Simulation summary

[rev-vdW-DF2] WGeSiO6 [P2], pressurized to 6 GPa: a = 5.260 Å, unit-cell edge length b = 4.344 Å, c = 5.784 Å, density ρ = 4.940 g/cm^3, average nearest-neighbor distance ⟨d_NN⟩ = 1.682 Å, smallest first-neighbour distance of tungsten = 1.748 Å
[DFT (PBEsol)] MnCoNiAl intermetallic [P4mm], shear strain of +1.5% between the [110] and [001] directions: theoretical band gap = 0.00 eV
[MACE-MPA-0 (machine-learned potential)] scandium lead tantalum oxide (ScPb2TaO6) [Pmm2], +1% biaxial strain parallel to (001), zero out-of-plane strain: strain energy E_s = 2.677 meV/atom, mean in-plane normal stress in the tension-positive convention = 2.936 GPa
[GFN1-xTB (tight binding)] open-framework elemental silicon (Si24): polycrystalline P-wave velocity = 7.689 km/s, polycrystalline transverse sound velocity = 4.120 km/s, θ_D from elastic constants = 476.7 K [observed: Si (Fd-3m): longitudinal speed of sound = 8.47 km/s, transverse speed of sound = 5420 m/s, or 5.42 km/s (average value); Si (phase not stated): Debye temperature = 645 K (listed as high-temperature value)]